Computed values

Task: estimate the r2SCAN result for Mg₂Te₃O₈ (space group C2/c, #15).
Answer: electron mass 4° off the a-axis 1.4 m0, electron effective mass along [010] 2.0 m0 and electron effective mass at 4° from the normal to the ab plane 5.6 m0

Task: estimate the r2SCAN+U result for VO₂ (vanadium dioxide) (space group Pnma, #62).
Answer: electron effective mass along [010] 2.4 m0, electron m* (∥ c) 5.2 m0 and electron mass parallel to the a-axis 10 m0

Q: What does r2SCAN give for Y3InS6 (space group Pnnm)?
A: The electron m* (∥ c) is 0.34 m0, the electron mass parallel to the a-axis is 0.63 m0 and the electron effective mass along [010] is 1.7 m0.

Q: What does r2SCAN+U give for CoCrV₄O₁₂ (space group P1, #1)?
A: The effective electron mass along a direction 10° from [010] is 3.9 m0 and the electron effective mass m* along a direction tilted 15° from the reciprocal axis a* is 10 m0.

Task: estimate the r2SCAN+U result for Mo₉O₂₆ (space group P2/c, #13).
Answer: conduction-band effective mass normal to the (001) plane 0.14 m0, electron mass parallel to the a-axis 1.1 m0 and electron effective mass along [010] 5.0 m0

Task: estimate the r2SCAN+rVV10 result for LiBaNpTe3 (space group Cmcm).
Answer: electron mass parallel to the a-axis 0.30 m0, electron effective mass along [010] 0.60 m0 and electron m* (∥ c) 0.77 m0

Task: estimate the r2SCAN+rVV10 result for NaTaOCl₄ (space group C2, #5).
Answer: electron effective mass me* at 2° from c 0.56 m0, electron effective mass along [010] 6.2 m0 and electron effective mass m* along a direction tilted 2° from the reciprocal axis a* 11 m0

Q: What does r2SCAN give for AgF₂ (silver difluoride) (space group I4/mcm, #140)?
A: The effective mass of conduction electrons within the a–b plane is 2.6 m0 and the electron m* (∥ c) is 0.70 m0.